| crystal | system | functional | remark | result |
|---|---|---|---|---|
| In-Ga-Zn oxide (amorphous, 10:1:1 metal atomic ratio) | O atom (bonded to 3 In and 1 Zn; 3.21 Å from the defect) at interstitial H (charge -1; as a hydroxyl; nearest metals In at 2.3 Å, Zn at 2.4 Å, In at 2.5 Å, In at 2.7 Å and In at 2.9 Å) | r2SCAN | such values missed their lab check; a learned potential made the glass; it may ionize in a larger cell; metals trap two of the electrons, and in HSE06 such forms are almost never as stable as charge +1; includes a lasting rearrangement of the glass; the sign means little, as η is near 1 | ¹⁷O quadrupole coupling constant (C_Q) -2.97 MHz; quadrupole asymmetry parameter η 1 |
| In-Ga-Zn oxide (amorphous, 2:3:1 metal atomic ratio) | O atom (bonded to 1 In and 2 Ga; 3.45 Å from the defect) at an O vacancy (charge +2; the missing O was bonded to 1 In and 2 Ga; nearest metals Ga at 2.0 Å, In at 2.0 Å, Ga at 3.0 Å, Ga at 3.1 Å and Ga at 3.5 Å) | r2SCAN | such values missed their lab check; a learned potential made the glass | ¹⁷O quadrupole coupling constant (C_Q) 5.42 MHz; quadrupole asymmetry parameter η 0.35 |
| amorphous In-Ga-O with In:Ga = 1:2 | O atom (bonded to 2 In and 1 Ga; 3.83 Å from the defect) at an O vacancy (charge +2; the missing O was bonded to 1 In and 2 Ga; nearest metals Ga at 2.0 Å, Ga at 2.3 Å, In at 2.5 Å, Ga at 2.9 Å and Ga at 3.1 Å) | LAK on r2SCAN geometries | such values missed their lab check; a learned potential made the glass | ¹⁷O quadrupole coupling constant (C_Q) 4.21 MHz |
| In-Ga-Zn oxide (amorphous, 3:2:1 metal atomic ratio) | O atom (bonded to 1 In, 1 Ga and 1 Zn; to 1 In, 2 Ga and 1 Zn without the defect; 2.69 Å from the defect) at interstitial H (charge +1; as a hydroxyl; nearest metals Ga at 2.5 Å, In at 2.6 Å, In at 2.7 Å, In at 2.8 Å and In at 2.8 Å) | HSE06 on r2SCAN geometries | such values missed their lab check; a learned potential made the glass; the sign means little, as η is near 1 | ¹⁷O quadrupole coupling constant (C_Q) -3.70 MHz |